Simulation summary

BaO4Pb3 in P-62c, #190 by hybrid DFT (HSE06) => formation energy -1.48 eV/atom
GeTc2 in I4/mmm, #139 by DFT (r2SCAN) => plasma energy in r2SCAN 5.64 eV, resistivity at 300 K of a square wire 8 nm wide in r2SCAN 27.2 μΩ cm, phonon-limited resistivity at 77 K by Ziman's formula in r2SCAN 2.39 μΩ cm, Drude lifetime of the electrons at 300 K in r2SCAN 8.3 fs, rise of the phonon-limited resistivity with temperature at 300 K in r2SCAN 0.372 % per K, ratio of the highest to the lowest resistivity by direction in r2SCAN 1.65
aluminum arsenite in Pnma, #62 by G0W0 with spin-orbit coupling => calculated band gap 5.65 eV
YInSn in Cmcm by DFT (r2SCAN) => bulk modulus 61 GPa